Computed values

Q: What does PBEsol give for Al1 Ga1 N4 Sc2 (P3m1)?
A: The hole effective mass m_h* harmonically averaged over directions is 3.227 m_e, the Voigt–Reuss–Hill shear modulus is 63.14 GPa, the modulus of elasticity (Hill average) is 167.9 GPa, the C11 is 267.2 GPa and the C12 is 117.4 GPa.